Simulation summary

amorphous HfO2 surface bearing 6.7 OH groups per nm², reaction O-[C3H9Si]* + HfCp(OMe)3 → O-Hf(C5H5)(OMe)2* + [C3H9Si]OMe (HfCp(OMe)3 = (cyclopentadienyl)trimethoxohafnium) at a full inhibitor layer of (dimethylamino)trimethylsilane (bound by SiMe3(NMe2) + H* → SiC3H9* + C2H7N; 2.5 per nm²), less one molecule per cell,, 1.19 nm² cell
functional: ωB97M-V//r²SCAN+rVV10
remark: not checked against measurements; one patch of a glass that a learned potential made
E(adsorbed products) − E(separated reactants): -1.48 eV
ΔE_rxn (separated reactants → separated products): -1.31 eV

clean TiN(100) surface, reaction C2H5S* → C2H5* + S* at a full inhibitor layer of diethyl sulfide (bound by Et2S → C2H5S* + C2H5*; 2.2 per nm²), 1.78 nm² cell
functional: optB88-vdW//r²SCAN+rVV10
remark: r2SCAN+rVV10 missed its lab check on layers' densities and losses; the products may lie far above their lowest places; the reference surface relaxed to a lower form
reaction energy before product desorption: 0.66 eV

clean copper (111) surface, reaction Ru(PhEt)(Et-chd) → Ru(PhEt)* + Et-chd* (Ru(PhEt)(Et-chd) = (1-ethyl-1,4-cyclohexadiene)(ethylbenzene)ruthenium) at a full inhibitor layer of aniline (bound by aniline → C6H6N* + ½ H2; 5.4 per nm²), 1.48 nm² cell, gas at 10 Pa
functional: transition-state theory on r²SCAN+rVV10
remark: not checked against measurements; a surface atom is drawn up, over an unknown barrier; from a constrained structure, not a true saddle; with estimated vibrations
Arrhenius activation energy at 250 °C, relative to the adsorbed state: 3.92 eV
log10 of the forward prefactor in s⁻¹ at 250 °C, with the adsorbed state as the initial state: 15.9
log10 of the forward rate constant from the adsorbed state (s⁻¹) at 250 °C: -21.9
log10 of the reaction probability per surface collision at 250 °C: -35.5

(110)-oriented W with a (2×1) superstructure of O in threefold hollows (one O per two surface W atoms), reaction Ru(tmm)(CO)3 → Ru(tmm)(CO)2* + CO* (Ru(tmm)(CO)3 = tricarbonyl(trimethylenemethane)ruthenium) at a full inhibitor layer of (dimethylamino)trimethylsilane (bound by SiMe3(NMe2) → SiC3H9* + C2H6N*; 1.2 per nm²), less one molecule per cell,, 1.70 nm² cell
functional: optB88-vdW//r²SCAN+rVV10
remark: not checked against measurements; from a constrained structure, not a true saddle; other bonds change too; the top may be a constrained point on the way into the layer
TS energy relative to separated reactants: -0.37 eV
ETS(inhibited) − ETS(uninhibited), each at its best site: 0.23 eV